DFT results

Compound; Space group; Functional; Reflectance (450 nm) [%]; Reflectance (550 nm) [%]; Reflectance (633 nm) [%]; Reflectance (650 nm) [%]
SrMg₈Zn₄ intermetallic; I4/mmm, no. 139; r2SCAN meta-GGA; 78; 79; 80; 80
Rh₆Sn₅B₂ (rhodium tin boride); P-62m, no. 189; r2SCAN meta-GGA; 45; 47; 50; 49